DFT results

| Formula | Space group | Functional | Result | experiment |
|---|---|---|---|---|
| B1 Ti3 | Pmn21 | r2SCAN meta-GGA | mass density 4.58 g/cm^3; formation energy with respect to competing phases 13 meV/atom; cohesive energy (E_coh) 5.49 eV per atom; electronic DOS g(EF) 0.66 per eV per atom | - |
| delta-molybdenum mononitride | P63mc | r2SCAN meta-GGA | mass density 9.09 g/cm^3; cohesive energy (E_coh) 5.72 eV per atom; electronic DOS g(EF) 0.337 per eV per atom | MoN (hexagonal): density = 9.2 g/cm³ (298 K) |